1. BaAuSiGe$_{2}$ in I4mm, tetragonal: DFT-PBEsol ΔE$_{f}$ -0.51 eV atom⁻¹
2. Zr$_{2}$Al in I4/mmm, tetragonal: revTPSS ΔE$_{f}$ -0.30 eV atom⁻¹